Calculated properties

| Compound | Space group | Case | Functional | Remark | Result | expt. |
|---|---|---|---|---|---|---|
| Pd2PtZr | P4/mmm | substitutional Ti impurity at the Zr site, 1 in every 8 substituted | r2SCAN meta-GGA | - | lattice parameter a 3.971 angstrom; cell parameter along the c axis 4.039 angstrom; doped-site bond distance d_avg, averaged over the 12 nearest neighbours 2.793 angstrom; lattice volume change on a per-atom basis -0.921 % | - |
| alpha-dicobalt silicide | - | substitutional Pd impurity at the Co site (site 2 of 2), 1 in every 16 substituted | HSEsol | - | density of electronic states g(E) within roughly 0.4 eV on either side of the Fermi level 0.283 states/eV per atom; electron spin polarization in an energy window around E_F -17.95 %; total magnetization of the cell 14.02 Bohr magnetons; largest local magnetic moment (spin contribution) 1.558 Bohr magnetons | - |
| ordered Sn0.75Si0.25O2 | P-4m2 | - | MACE-MPA-0 (machine-learned potential) | doubtful: the cell and its end members may not have kept one structure | mixing energy relative to SiO2 and SnO2 in the Fd-3m structure 30.15 meV/atom | - |
| Sn4Cu (100) | P4/nbm | thickness t = 12.6 Å | DFT (PBEsol) | doubtful: this method may have relaxed the cell to another structure than the given one | density of electronic states g(E) within roughly 0.2 eV on either side of the Fermi level 0.455 states/eV per atom | - |
| TlNO2 (thallium nitrite) | P3121 | (10-10) surface, thickness t = 6.4 Å | DFT (PBEsol) | - | theoretical smallest direct gap 1.519 eV | - |
| Zr6C2N | - | (101)-oriented slab, t_film ≈ 10 Å, surface ∥ parent {301}_tet, B replacing the outermost C | HSE06 hybrid DFT | - | work function 3.35 eV | - |
| Cr3Mo4 | Cmmm | substitutional Pb impurity at the Mo site (14-fold site), 1 in every 16 substituted | PET-OMat-S (machine-learned potential) | - | substitution energy 2.32 eV | - |
| Ti2Cd2Tl3CsO8 | P-4 | - | DFT-LDA | doubtful: it includes the strain energy of another functional's geometry | mixing energy relative to Cs2CdTiO4 and Tl2CdTiO4 in the I-4 structure 3.071 meV/atom | - |
| Cu2O3 (copper(III) oxide) | Fdd2 | (010) surface, thickness t = 5.9 Å | HSE06 hybrid DFT | - | surface energy γ 1.26 J/m^2 | - |
| Zr2Sc2O7 (110) | C2/m | thickness t = 15.8 Å | HSE06 hybrid DFT | doubtful: the cells may differ in a second way, such as a distortion that only some of them made, so their differences needn't come from the stated change | theoretical E_g 5.55 eV | - |
| AlLaSi2 (11-20) | P-3m1 | thickness t = 10.4 Å | HISS+SOC | - | density of electronic states g(E) within roughly 0.2 eV on either side of the Fermi level 0.260 states/eV per atom | - |
| BaPdO3 | C2/m | - | DFT (PBEsol) | - | average volume per atom 14.6 Å3/atom | - |
| GeSi5 | C2 | substitutional Bi impurity at the Ge site, 1 in every 8 substituted | rSCAN | - | theoretical largest energy gap near the Fermi level 0.424 eV; theoretical HOMO-LUMO gap 0.000 eV | - |
| Ru4FeAl5 | P4/mmm | (110) surface, 8.4 Å film | HSE06 hybrid DFT | doubtful | work function 4.80 eV | - |
| MgZn3STe3 | Pm | - | PBEsol+D3(BJ) | doubtful: it includes the strain energy of another functional's geometry | ΔE_f -0.51 eV atom⁻¹ | - |
| rhombohedral bismuth selenide | - | - | DFT-LDA | - | theoretical largest energy gap near the Fermi level 0.302 eV; theoretical HOMO-LUMO gap 0.302 eV | band gap 0.27 eV (tetradymite, 298 K) |
| IrCrVSi | F-43m | - | r2SCAN meta-GGA | - | density of electronic states g(E) within roughly 0.4 eV on either side of the Fermi level 0.395 states/eV per atom | - |
| Ni4Co3V | I4/mmm | - | DFT (PBEsol) | - | magnetic moment per atom 0.60 Bohr magnetons per atom | - |
| Mg2Zn3S4Se | I-4m2 | P substituting for S (next to 4 Zn), 1 in 12 | r2SCAN+D3(BJ)-ATM | - | substitution energy 2.80 eV | - |
| SnNb2Ba3O9 | P-3m1 | - | DFT (PBEsol) | - | density of electronic states g(E) within roughly 0.4 eV on either side of the Fermi level 0.282 states/eV per atom; mixing energy relative to BaSnO3 and BaNbO3 in the Pm-3m structure 42.67 meV/atom | - |
| CaMgO2 (calcium magnesium oxide) | - | (010)-oriented slab, ca. 9 Å thick | r2SCAN meta-GGA | - | conduction band minimum below the vacuum level 0.93 eV | - |
| CuZn3S4 | P-43m | - | PBEsol+DMFT | - | highest long-lived on-site d-electron moment in the paramagnetic (PM) phase 0.050 Bohr magnetons; largest unscreened (instantaneous) d-shell local moment 0.458 Bohr magnetons; quasiparticle mass enhancement factor m*/m_b 1.024 | - |
| CuScBaSe3 | P21/m | substitutional Sb impurity at the Se site (next to 1 Cu and 2 Sc), 1 in every 12 substituted | DFT (PBEsol) | - | substitution energy 2.71 eV | - |
| AlLi2SrSe4 | I222 | - | TASK | - | density of electronic states g(E) within roughly 0.4 eV on either side of the Fermi level 0.707 states/eV per atom | - |